Simulation summary

Task: estimate the LAK result for the (10-10) surface of α-quartz SiO2 (space group P3121) (10.0 Å film).
Answer: valence band maximum below the vacuum level 8.18 eV
Experimentally, SiO2 (amorphous) has an ionisation energy of 9.4 eV.

Task: estimate the GGA-PBE result for the (11-20) surface of PtAu (space group P-6m2) (9.7 Å film) (remark: doubtful: it includes the strain energy of another functional's geometry).
Answer: surface energy γ 1.27 J/m²